Calculated properties

With rev-vdW-DF2//r2SCAN+rVV10, we obtain for a neutral Bi atom on Si's site in hydrogen-covered Si(001) with a (2×1) reconstruction (simulation cell of area 2.36 nm²) (remark: r2SCAN+rVV10 missed its lab check) a segregation energy from the ninth atomic layer to the second atomic layer (negative if favourable) of -0.31 eV, a segregation energy from the ninth atomic layer to the third atomic layer (between the dimer rows) (negative if favourable) of -0.21 eV, a segregation energy from the ninth atomic layer to the third atomic layer (under a dimer row) (negative if favourable) of 0.06 eV, a segregation energy from the ninth atomic layer to the fourth atomic layer (between the dimer rows) (negative if favourable) of -0.18 eV, a segregation energy from the ninth atomic layer to the fourth atomic layer (under a dimer row) (negative if favourable) of 0.17 eV and a segregation energy from the ninth atomic layer to the sixth atomic layer (negative if favourable) of 0.00 eV. With RPBE//r2SCAN+rVV10, we obtain for a neutral As atom on Si's site in clean Si(001)-2×1, with its top layer of Sb (2.36 nm² cell) (remark: r2SCAN+rVV10 missed its lab check) a segregation energy to the 2nd atomic layer from the 9th (negative = energetically favored) of -0.11 eV, an energy of the atom in the third layer between the dimer rows relative to the ninth layer of 0.09 eV, an E_seg, 9th → 4th layer, between dimer rows (negative if favorable) of 0.07 eV, a segregation energy from the ninth to the fourth atomic layer (under a dimer row), negative if favourable of 0.00 eV and an energy change on moving the atom from the ninth to the sixth layer of -0.01 eV.